Simulation summary

Crystal; Space group; Case; Functional; Result
SrLiCuO2; Imma; 1 + 1 superlattice; HSE06 hybrid DFT; "mass per unit volume 4.418 g/cm^3; average nearest-neighbor distance 1.955 angstrom; unit cell dimension a 5.210 angstrom; length of lattice vector b 5.541 angstrom; c-axis length 9.898 angstrom; average distance from Cu to its 2 nearest neighbors 1.839 angstrom"
Ag1 Au3 Cu3 In1; P-6m2; superlattice with 3/3 periodicity; r2SCAN meta-GGA; "mass per unit volume 13.07 g/cm^3; average nearest-neighbor distance 2.675 angstrom; unit cell dimension a 5.680 angstrom; c-axis length 13.69 angstrom; average distance from Cu to its 12 nearest neighbors 2.745 angstrom; average distance from Au to its 12 nearest neighbors 2.897 angstrom"